Calculated properties

BiTi7 [I4/mmm, no. 139], point defect Nb_Ti (next to 4 Bi and 8 Ti), 1 in 28 by DFT-r2SCAN -> substitutional energy 0.5 eV
Bi3InSe6 [Cm, no. 8], point defect Ti_Bi (site 2 of 3), 1 in 9 by SCAN+rVV10 (remark: doubtful: it includes the strain energy of another functional's geometry) -> substitutional energy -2.0 eV